Calculations on a neutral silicon vacancy defect (site 2 of 2) in orthorhombic PtIrHf2Si2 (Pmc21) (24-site supercell, all Δμ = 0 relative to the elemental phases) with r2SCAN yield a defect formation enthalpy ΔHf of 2.9 eV. With r2SCAN, we obtain for a neutral Al vacancy in Pt3Al (P4/mbm) (32-atom cell, Pt-rich) (remark: doubtful: it includes the strain energy of another functional's geometry) a defect formation enthalpy ΔHf of 0.6 eV. With PBE, we obtain for a neutral phosphorus-on-sulfur antisite defect (site 3 of 4) in monoclinic CrKP2S7 (C2) (33-site supercell, all Δμ = 0 relative to the elemental phases) a defect formation enthalpy ΔHf of 1.5 eV. Calculations on a neutral oxygen vacancy defect (3-fold site) in orthorhombic PbGeO4 (Cmmm) (24-site supercell, all Δμ = 0 relative to the elemental phases) with PW91 (remark: doubtful: it includes the strain energy of another functional's geometry) yield a defect formation enthalpy ΔHf of 1.8 eV. Calculations on a neutral cesium vacancy defect in cubic CuCs2F6 (Fm-3m) (36-site supercell, all Δμ = 0 relative to the elemental phases) with PET-OMat-S (machine-learned potential) yield a defect formation enthalpy ΔHf of 6.2 eV. Calculations on a neutral C interstitial in LaPt2Si2 (I4/mmm) (25-atom cell, from the pure elements) with PBEsol yield a defect formation enthalpy ΔHf of 0.6 eV. Calculations on a neutral Cu interstitial in TaWSi2C4 (P3m1) (32-atom cell, from the pure elements) with r2SCAN (remark: doubtful: it includes the strain energy of another functional's geometry) yield a defect formation enthalpy ΔHf of 2.0 eV. With rVV10, we obtain for neutral hydrogen in an interstitial position in trigonal NbVCN (P3m1) (36-atom supercell at -1.5% equibiaxial strain parallel to (0001), pure elements as reservoirs) (remark: doubtful: it includes the strain energy of another functional's geometry) a defect formation enthalpy ΔHf of 1.5 eV. With vdW-DF-cx, we obtain for a neutral zinc vacancy defect (site 2 of 4) in rhombohedral Zn4Mg3O7 (R3m) (42-site supercell, all Δμ = 0 relative to the elemental phases) (remark: doubtful: it includes the strain energy of another functional's geometry) a defect formation enthalpy ΔHf of 6.2 eV. Calculations on a neutral Pt vacancy (next to 4 Ge, 4 Ni and 2 Si) in Pt2Ni2SiGe3 (Pm) (32-atom cell, from the pure elements) with PBEsol yield a defect formation enthalpy ΔHf of 1.7 eV. With PBEsol+D3, we obtain for a neutral bromine vacancy defect (site 1 of 3) in orthorhombic ZnNa2Br4 (Pnma) (28-site supercell, all Δμ = 0 relative to the elemental phases) (remark: doubtful: it includes the strain energy of another functional's geometry) a defect formation enthalpy ΔHf of 4.1 eV. Calculations on a neutral beryllium-on-silicon antisite defect in chalcopyrite beryllium silicon nitride (I-42d) (32-site supercell, all Δμ = 0 relative to the elemental phases) with LAK (remark: doubtful: it includes the strain energy of another functional's geometry) yield a defect formation enthalpy ΔHf of 5.3 eV.